Simulation summary

Au2Cu4Co2Ru (Immm) was studied in PBEsol (remark: doubtful: the cell and its end members may not have kept one structure), where its energy of mixing from RuCu4Au4 and RuCo4Cu4 in the I4/mmm structure equals 64.73 meV/atom.